Simulation summary

1. a-In-Zn-O (cation ratio In:Zn = 1:2), In atom (bonded to 6 O at 2.09 to 2.36 Å), defect-free, quenched sample 5: LAK on r2SCAN geometries (remark: such values missed their lab check, which had only other elements; a learned potential made the glass; the sign means little, as η is near 1) quadrupole coupling C_Q of ¹¹⁵In 232 MHz
2. ZnF2(110) carrying one additional ZnF2 formula unit, ligand transfer F* + Hhfac → hfac* + HF, which hands hfac to the added Zn atom (originally bonded to 5 F), 1.65 nm² cell: ωB97M-V//r2SCAN+rVV10 (remark: not checked against measurements) adsorption energy before reaction (negative if bound) -1.42 eV, reaction energy (from the separated reactants to the separated products) -0.93 eV, reaction energy (from the separated reactants to the adsorbed products, before desorption) -1.25 eV, desorption energy of the gaseous product 0.31 eV
3. intermetallic Ru2Al3 (space group I4/mmm), Ar interstitial migration, in the fastest direction, within the (001) plane, under 1 bar of Ar, as if the solution stayed dilute and no compound formed: PBEsol + harmonic transition-state theory on rescaled r2SCAN geometries and vibrations (remark: not checked against measurements; the small cell strains the interstitial, raising its energy; the small cell strains the saddle, raising its energy; a lower path may have been missed) log10 of the permeability in atoms/(m s) (100 °C) -134.7, log10 of the permeability in atoms/(m s) (400 °C) -68.0, log10 of the permeability in atoms/(m s) (800 °C) -37.1
4. MgZnO2 (Pmc2₁) with 3.12% Al on the Mg site, 6.6×10²⁰ Al atoms/cm³, ordered alloy, periodic array of neutral dopants, at the undoped r2SCAN lattice, no spin-orbit coupling: LAK on r2SCAN geometries (remark: not checked against measurements) dopant scattering potential for electrons (rms matrix element times cell volume, between states 0.56 Å⁻¹ apart and 0.78 eV from the band edge) 57 eV Å³
5. Si(110) covered with hydrogen except at the reacting site, band of the bend of SiH bonded to three Si (4 modes per cell) at the reacting site after the step PH3(g) → PH2* + H* (at two bonded surface atoms (bare Ge and bare Ge)), 1.3 nm² cell: r2SCAN+rVV10 (remark: the product may have lower forms) harmonic wavenumber of the band's lowest mode 609 cm-1, harmonic wavenumber of the band's highest mode 661 cm-1
6. bare RuAl(110) surface, ordered monolayer of the phosphonic acid C6H6F9O3P (R-PO(OH)2 → RPO3H* + ½ H2, R = 1H,1H,2H,2H-perfluorohexyl), 3.19 molecules per nm², 2 per cell: rev-vdW-DF2 (remark: not checked against measurements; r2SCAN+rVV10's magnetism here may be an artefact) reaction energy per molecule (from the uncoated surface and the gas, negative if favourable) -2.33 eV, reaction energy per area (from the uncoated surface and the gas, negative if favourable) -7.4 eV/nm², work function of the uncoated surface 4.96 eV
7. C interstitial defect near the interface between SiO2 and the underlying Si3N4, 1.3 Å into the amorphous SiO2 from interface 2, bonded to 1 N + 1 O + 1 Si at charge +2, bonded to 1 O + 2 Si at charge -2: HSE (remark: one site in one model) net spin moment (charge state -2) 0.00 μB, length of the C atom's shortest bond, to O (charge state -2) 1.442 Å, intrinsic atomic orbital (IAO) charge of the C atom (charge state -2) -0.84 e
8. selenium-doped In2O3 (Ia-3) containing 9.5×10²⁰ cm⁻³ of substitutional Se_O (2.08% of that sublattice), periodic array of neutral dopants, at the undoped r2SCAN lattice, no spin-orbit coupling: TASK on r2SCAN geometries (remark: not checked against measurements) shift on doping of the lowest level into which the valence band edge splits -0.066 eV, spectral weight of the lowest level into which the valence band edge splits 25 %, shift on doping of the second-lowest level into which the valence band edge splits 0.008 eV, spectral weight of the second-lowest level into which the valence band edge splits 60 %
9. reaction Ru(PhEt)(chd)* → Ru(chd)* + PhEt* on Ru(10-15) precovered with 1.2 PhEt per nm², 1.69 nm² cell, PhEt: ethylbenzene, chd: 1,3-cyclohexadiene: r2SCAN+rVV10//rev-vdW-DF2 (remark: the same calculation in rev-vdW-DF2 missed its lab check on clean surfaces' barriers; the saddle has no imaginary mode on a rigid slab; the clean surface's value is doubtful) energy of the transition state less that on the clean surface, both relative to the gas 0.79 eV
10. isolated Pt atom on a WS2 monolayer under 3% in-plane biaxial tensile strain: r2SCAN+rVV10 (remark: this method missed its lab check on barriers) hopping diffusion barrier in the easiest direction 0.714 eV
11. reaction Rh(MeCp)(chd)* → Rh(cyclo[C(CH2)CHCHCHCH])(chd)* + H* on Rh(111) precovered with 7.6 O per nm², 1.57 nm² cell, chd: 1,3-cyclohexadiene: rev-vdW-DF2 (remark: this method missed its lab check on clean surfaces' barriers; includes a transfer of charge that depends on the cell, and is probably overstated; the layer has a lower arrangement that the search missed; the barrier may be too high, as the path starts above the reactants' lowest state; the layer rearranges into a higher form than its reference, and a lower one may exist; the search may have missed a lower arrangement of the layer) activation barrier from the adsorbed reactant 0.87 eV
12. interface-adjacent H interstitial in the HfO2/GaN(0001) heterostructure, 0.1 Å into the GaN from interface 2, the N face, (000-1), of GaN against HfO2, bonded to 1 N at charge +1, bonded to 2 Hf at charge -1: TASK (remark: one site in one model; one charge is only metastable; the H stays a proton, with its electrons on the stack's own atoms; the same calculation in HSE06 missed its lab check) transition level above valence band of GaN (+1/0) 3.41 eV